First-principles data

When ZnPO3I (space group P21) is calculated with r2SCAN+rVV10, the highest vibration at Γ, without the longitudinal shift is 1230 cm⁻¹, the strongest Raman line between 120 and 400 cm⁻¹ is 165 cm⁻¹, the scattering efficiency of the strongest Raman line between 120 and 400 cm⁻¹ is 63.5 10⁻⁹ per cm and steradian, the scattering efficiency of all the Raman lines between 120 and 400 cm⁻¹, longitudinal ones aside is 151.8 10⁻⁹ per cm and steradian and the share of the strongest Raman line between 120 and 400 cm⁻¹ in the spectrum's area is 20 %.

We ran r2SCAN+rVV10 on Li2PdH4 (space group I41/acd) and found that its theoretical least direct gap is 1.40 eV.